Simulation summary

surface step NH₃* + Cl* → NH₂* + HCl* on the (110) face of molybdenum
functional: r2SCAN+rVV10//rev-vdW-DF2
remark: not checked against measurements
reaction energy at infinite separation of the adsorbed species: 1.78 eV

the reaction HCO* → CH* + O* on Ru(10-11)
functional: rev-vdW-DF2
remark: not checked against measurements
reaction energy at infinite separation of the adsorbed species: -1.33 eV

F loss from MoF₅* to give MoF₄* and F* on the Si-terminated (101̄1) facet of hexagonal-phase MoSi₂
functional: RPBE//rev-vdW-DF2
remark: this method puts whole depositions too far uphill; the surface itself rearranges
reaction energy at infinite separation of the adsorbed species: -0.58 eV

surface reaction CNH_ads → NH_ads + C_ads at the Si-terminated (101̄2) surface of TaSi₂
functional: r2SCAN+rVV10//rev-vdW-DF2
remark: not checked against measurements; the surface itself rearranges
reaction energy at infinite separation of the adsorbed species: -0.52 eV

*SiBrI₂ → *SiBrI + *I on t-WSi₂(112) (tetragonal phase, Si-terminated)
functional: RPBE//rev-vdW-DF2
remark: not checked against measurements
reaction energy at infinite separation of the adsorbed species: -0.68 eV

the reaction CH2CCHC* → CH2C* + CHC* on Si-terminated PtSi(011) (axes b < a < c)
functional: RPBE//rev-vdW-DF2
remark: not checked against measurements; the surface itself rearranges
reaction energy at infinite separation of the adsorbed species: 0.66 eV

bare Cu(111), reaction Hf(NEtMe)4 → C12H31HfN4* + H* (by C-H scission; Hf(NEtMe)4 = tetrakis(ethylmethylamido)hafnium) at a full inhibitor layer of acetylacetone (enol) (bound by Hacac → C5H7O2* + ½ H2; 2.7 per nm²), less one molecule per cell,, 1.48 nm² cell
functional: r2SCAN+rVV10
remark: not checked against measurements; a product has no bond to the surface, and might desorb; the inhibitors move aside, over an unknown barrier
reaction energy before product desorption, relative to the separated reactants: -0.18 eV

loss of one H atom from adsorbed SiHCH₃ to the surface, forming SiCH₃* and H*, on Si-terminated NiSi₂(111)
functional: r2SCAN+rVV10//rev-vdW-DF2
remark: not checked against measurements
reaction energy at infinite separation of the adsorbed species: -0.09 eV